DFT results

When K2CaCdSb2 [P-4m2] is calculated with SCAN0, the calculated largest eigenvalue gap in the neighborhood of the Fermi level is 2.223 eV and the calculated E_LUMO − E_HOMO is 2.223 eV.
When Se substituting for Cl in Sb4O5Cl2 [P21/c] (1 in 8) is calculated with HSE06, the energy of substitution is 2.50 eV.
We ran r2SCAN+D3(BJ) on a neutral Sn vacancy in Ca6Sn2O [Fm-3m] (36-atom cell) (remark: doubtful: the moment doesn't fit the electron count, so bands are partly filled on this k-mesh) and found that its total magnetization of the cell is 1.5 μB and its maximum atom-resolved spin moment is 0.021 μB.
When Ga substituting for Cu in chalcopyrite CuBSe2 [I-42d] (1 in 8) is calculated with WC, the total magnetization of the cell is 0.000 μB and the maximum atom-resolved spin moment is 0.000 μB.
We ran vdW-DF-cx on a (100)-oriented slab of InPd2Ti2 (roughly 11 angstroms thick, using the ordered phase's crystallographic axes) (remark: doubtful: the cells may be in different spin or electronic states, so their differences needn't come from the stated change) and found that its workfunction is 3.61 eV.
When Sb incorporated on the P sublattice in U2PN2 [P-3m1, #164] (1 in every 6 substituted) is calculated with BEEF-vdW, the density of electronic states g(E) within roughly 0.4 eV on either side of the Fermi level is 1.477 states/eV per atom, the spin polarization ratio near the Fermi energy is 74.78 %, the total magnetization of the cell is 17.86 μB and the maximum atom-resolved spin moment is 1.520 μB.
We ran HSE06 on the (010) surface plane of CaBa2S3 [Immm, #71] (12.3 Å thick) and found that its electron affinity (EA) is 1.74 eV.
We ran revTPSS on Al2Cu3Ni3 [P3m1, #156] and found that its density of electronic states g(E) within roughly 0.4 eV on either side of the Fermi level is 0.733 states/eV per atom, its spin polarization ratio near the Fermi energy is -38.42 % and its maximum atom-resolved spin moment is 0.687 μB.
We ran HSE06@PBE on N incorporated on the O sublattice in hafnium germanate [C2/c, #15] (1 in every 16 substituted) and found that its calculated largest eigenvalue gap in the neighborhood of the Fermi level is 2.759 eV, its calculated E_LUMO − E_HOMO is 2.636 eV, its total magnetization of the cell is 1 μB and its maximum atom-resolved spin moment is 0.276 μB.
When a neutral Ta monovacancy in Co2MnTa [Fm-3m, #225] (32 atoms/cell) is calculated with r2SCAN+rVV10, the density of electronic states g(E) within roughly 0.4 eV on either side of the Fermi level is 0.495 states/eV per atom, the spin polarization ratio near the Fermi energy is 48.68 %, the total magnetization of the cell is 43.7 μB and the maximum atom-resolved spin moment is 3.563 μB.
We ran PBEsol on the (101) surface plane of indium monotelluride [I4/mcm, #140] (5.4 Å thick) and found that its E_vac − E_VBM is 4.68 eV.
When the (11-20) surface plane of CoIrNb [P63/mmc, #194] (8.4 Å thick) is calculated with r2SCAN+rVV10, the workfunction is 4.75 eV.
We ran r2SCAN on La incorporated on the Y sublattice in InRh2Y2 [C2/m, #12] (1 in every 12 substituted) and found that its density of electronic states g(E) within roughly 0.4 eV on either side of the Fermi level is 0.611 states/eV per atom.
When Co incorporated on the Ir sublattice (site 2 of 2) in Zn3Ir3Mg2 [Amm2, #38] (1 in every 9 substituted) is calculated with r2SCAN (remark: doubtful: the run may have ended in a false, metastable or unconverged electronic or spin state), the ⟨d⟩ from the doped site to its 12 NNs is 2.744 Å and the volume change per atom is -0.174 %.
We ran r2SCAN on MoTiV2O8 [Immm, #71] and found that its lattice constant a is 5.839 Å, its lattice parameter b is 6.495 Å and its c is 6.550 Å.
When In3Ga3P2Sb4 [C222] is calculated with r2SCAN, the E_form is -0.23 eV per atom.
When a neutral Pt monovacancy in InZnPt2Sr [I-4m2, #119] (25-atom simulation cell, with respect to the elemental phases) is calculated with WC (remark: doubtful: it includes the strain energy of another functional's geometry), the E_f is 1.67 eV.
We ran optB88-vdW on SrZn2Al6 [P4/mmm] (remark: doubtful) and found that its density of electronic states g(E) within roughly 0.4 eV on either side of the Fermi level is 0.411 states/eV per atom.
We ran PBEsol on P incorporated on the N sublattice (site 3 of 3) in TaLaCa2N4 [Pmn21, #31] (1 in every 16 substituted) and found that its calculated largest eigenvalue gap in the neighborhood of the Fermi level is 2.074 eV and its calculated E_LUMO − E_HOMO is 2.074 eV.
We ran PBEsol on Ti2NiO5 [Cmcm, #63] and found that its frequency of the lowest Γ-point optical mode (negative values denote imaginary frequencies) is 91.66 cm^-1.
When the (11-20) surface plane of Zn2TlRbSb2 [P-3m1, #164] (6.8 Å thick) is calculated with r2SCAN, the avg. NN distance rNN is 2.846 Å, the height difference between the highest and lowest nuclei in the film is 5.222 Å and the smallest interatomic separation is 2.498 Å.
We ran r2SCAN on the (10-10) surface plane of Co3Y2Ge [P63/mmc, #194] (4.5 Å thick) and found that its density of electronic states g(E) within roughly 0.2 eV on either side of the Fermi level is 0.740 states/eV per atom and its maximum atom-resolved spin moment is 1.729 μB.
When a neutral He interstitial in NiCu3 [C2/m] (32-atom cell) is calculated with BLYP, the density of electronic states g(E) within roughly 0.4 eV on either side of the Fermi level is 0.430 states/eV per atom.
We ran PBEsol on the (110) surface plane of AlCuNiCo [F-43m, #216] (6.0 Å thick) and found that its γ_surf is 2.26 J m-2.
We ran HSE06 on ordered Mg0.4Zn0.6S [C2, #5] and found that its E_form is -1.21 eV per atom.
When the (11-20) surface plane of CoSnMgF6 [P312, #149] (10.6 Å thick) is calculated with HISS, the electron affinity (EA) is 1.91 eV.
When ordered Mg0.75Cd0.25Te [Pm-3m, #221] is calculated with r2SCAN, the E_form is -0.83 eV per atom.
When the (11-20) surface plane of ordered Mg0.4Cd0.6S0.8Te0.2 [R3m, #160] (4.2 Å thick) is calculated with HISS, the calculated energy gap is 3.68 eV.
We ran optB88-vdW on a neutral Tl monovacancy (site 1 of 2) in Tl2ScKI6 [R3, #146] (30 atoms/cell) (remark: doubtful: the moment doesn't fit the electron count, so bands are partly filled on this k-mesh) and found that its calculated largest eigenvalue gap in the neighborhood of the Fermi level is 1.931 eV and its calculated E_LUMO − E_HOMO is 0.000 eV.
When the (010) surface plane of titanium aluminide [Pmma, #51] (9.7 Å thick) is calculated with HSE06, the density of electronic states g(E) within roughly 0.2 eV on either side of the Fermi level is 0.564 states/eV per atom.
When ordered Hf0.25Zr0.75PdCuIn [P-43m, #215] is calculated with PET-MAD-S 1.6 (machine-learned potential), the E_form is -0.52 eV per atom.
When ZrIn3Y3Te8 [R-3m, #166] is calculated with r2SCAN+D3(BJ)-ATM+SOC, the calculated E_LUMO − E_HOMO is 0.000 eV.